{"formula": "gaseous InH(NH3)", "case": "name: amminehydridoindium", "xc": "ωB97M-V//ωB97X-D3(BJ)", "In 5p share of the orbital emptied by vertical ionization [%]": 37, "In 5s share of the orbital emptied by vertical ionization [%]": 30, "H 1s share of the orbital emptied by vertical ionization [%]": 29, "root-mean-square radius of the orbital emptied by vertical ionization [Å]": 1.9}
{"formula": "gaseous InMe(NHMe)", "case": "name: methyl(methylamido)indium", "xc": "ωB97M-V//ωB97X-D3(BJ)", "In 5p share of the orbital emptied by vertical ionization [%]": 35, "In 5s share of the orbital emptied by vertical ionization [%]": 31, "C 2p share of the orbital emptied by vertical ionization [%]": 17, "N 2p share of the orbital emptied by vertical ionization [%]": 4, "share of the orbital emptied by vertical ionization that lies outside the free atoms' occupied shells [%]": 6, "root-mean-square radius of the orbital emptied by vertical ionization [Å]": 1.9}
{"formula": "gaseous InMe(Me-amd)", "case": "name: (N,N'-dimethylacetamidinato)(methyl)indium", "xc": "ωB97M-V//ωB97X-D3(BJ)", "In 5p share of the orbital emptied by vertical ionization [%]": 37, "In 5s share of the orbital emptied by vertical ionization [%]": 30, "C 2p share of the orbital emptied by vertical ionization [%]": 16, "N 2p share of the orbital emptied by vertical ionization [%]": 6, "share of the orbital emptied by vertical ionization that lies outside the free atoms' occupied shells [%]": 6, "root-mean-square radius of the orbital emptied by vertical ionization [Å]": 2.0}
{"formula": "gaseous InMe(nPr)", "case": "name: methyl(propyl)indium", "xc": "ωB97M-V//ωB97X-D3(BJ)", "In 5p share of the orbital emptied by vertical ionization [%]": 41, "In 5s share of the orbital emptied by vertical ionization [%]": 24, "C 2p share of the orbital emptied by vertical ionization [%]": 21, "share of the orbital emptied by vertical ionization that lies outside the free atoms' occupied shells [%]": 7, "root-mean-square radius of the orbital emptied by vertical ionization [Å]": 2.0}